Simulation summary

Crystal & Space group & Case & Method & Work function [eV] \\
\hline
MgCuP & P-62m & (10-10) surface, 5.4 Å film & r²SCAN & 3.57 \\
(11-20)-oriented Ru2RhCoAl4 surface & R3m & 4.2 Å film & r²SCAN & 4.66 \\